First-principles data

compound; symmetry; case; functional; remark; work function Φ [eV]
orthorhombic NiGe; Pnma; (100) surface, 5.3 Å film; DFT-PBE; -; 4.45
tetragonal molybdenum digermanide (101); -; slab thickness = 12.4 Å; DFT-r2SCAN; -; 4.95
Zr6CN5 (100); No. 12; slab thickness = 4.8 Å; DFT (LDA); -; 3.21
ordered YCI0.5Br0.5; No. 8; free-standing 2D crystal, number of layers: 1; PBE+D3(BJ); doubtful; 4.52